Calculated properties

[r²SCAN ΔSCF on r²SCAN+rVV10 geometries] amorphous SiO2 with 4.1 OH groups/nm², C atom (in C4H10O2Si; bonded to 3 H and C; one of 2 alike) of the adsorbed product of the step O-H* + O-Si(OEt)3* → (O)2Si(OEt)2* + EtOH (earlier: Si(OEt)4 binds at O-H and loses OEt as EtOH), adsorbed at a surface density of 0.69 × 10¹⁴ per cm² (remark: not checked against measurements; one small patch, and a learned potential made the glass; the surface is metastable, as it has a lower form; the product may have lower forms): core-level C 1s binding-energy shift (relative to C bonded to 3 H and C in gaseous Si(OEt)4) = 0.13 eV, initial-state part of the C 1s shift (relative to C bonded to 3 H and C in gaseous Si(OEt)4) = 0.60 eV, final-state (screening) part of the C 1s shift (relative to C bonded to 3 H and C in gaseous Si(OEt)4) = -0.47 eV